formula	case	theory	remark	result
Cr at the (11-23)[1-100] symmetric tilt grain boundary in hcp Ru	one solute atom per 0.83 nm²	r2SCAN	this method missed its lab check	segregation energy from a substitutional site in bulk Ru (negative if bound) (most stable site) -0.35 eV
Ta at the coincidence interface of Ru(0001) with N-terminated wurtzite AlN(000-1)	one solute atom per 0.76 nm², matched at 4:3 surface cells, rotated by 30°, AlN strained by 0.5% and 0.5%	r2SCAN	not checked against measurements; an idealized interface, with no sites tried inside the AlN	segregation energy from a substitutional site in bulk Ru (negative if bound) (most stable site) -1.47 eV
Ti at the coincidence interface of Ru(0001) with N-terminated WC-type TaN(0001)	one solute atom per 1.01 nm², matched at 16:13 surface cells, rotated by 13.9°, TaN strained by 2.2% and 2.2%	PBEsol	not checked against measurements; an idealized interface, with no sites tried inside the TaN	segregation energy from a substitutional site in bulk Ru (negative if bound) (most stable site) -2.29 eV
sulfur segregated at the Ru(0001)∥TiN(001) coincidence interface	substituting on the most compressed Ru site, one solute atom per 1.01 nm², matched at 16:11 surface cells, rotated by 4.3°, TiN strained by 3.1% and -0.2%	r2SCAN	not checked against measurements; an idealized interface, with no sites tried inside the TiN	segregation energy from a substitutional site in bulk Ru (negative if bound) -1.10 eV